Calculated properties

Compound; Symmetry; Functional; Result; expt.
tetragonal Bi2Se3; P-42_1c; DFT (r2SCAN); "crystallographic density Dx 6.420 g/cm3; average distance from each atom to its closest neighbor 2.765 Å; lattice parameter a 9.692 Å; lattice constant c 7.212 Å; average distance from the Se site to its first coordination shell 2.856 Å"; Bi2Se3 (R-3m): density 7.51 g/cm³ (298 K)
orthorhombic BaCO3; Ama2; hybrid DFT (HSE06); "crystallographic density Dx 3.932 g/cm3; average distance from each atom to its closest neighbor 1.560 Å; lattice parameter a 9.301 Å; lattice parameter b 7.232 Å; lattice constant c 4.956 Å; ⟨d⟩ from the Ba site to its 6 NNs 2.712 Å"; BaCO3 (Pnma): density 4.3 g/cm³ (288 K)
tetragonal Li2AlH5; P4/mmm; hybrid DFT (HSE06); "crystallographic density Dx 0.954 g/cm3; average distance from each atom to its closest neighbor 1.862 Å; lattice parameter a 4.974 Å; lattice constant c 3.229 Å; ⟨d⟩ from the Li site to its 10 NNs 2.408 Å"; -
monoclinic NbWTe4; P2/m; rVV10; "crystallographic density Dx 7.948 g/cm3; average distance from each atom to its closest neighbor 2.798 Å; lattice parameter a 6.318 Å; lattice parameter b 3.648 Å; lattice constant c 7.437 Å; β (conventional cell) 106.4 deg"; -